First-principles data

HSE06 run on FeRu₂Ir₈ [Cm] (remark: not the ground state; doubtful: it includes the strain energy of another functional's geometry) finished: energy of mixing ΔE_mix (reference states: Fe₃Ir₈ and Ru₃Ir₈, both in space group C2/m) = 8.404 meV atom⁻¹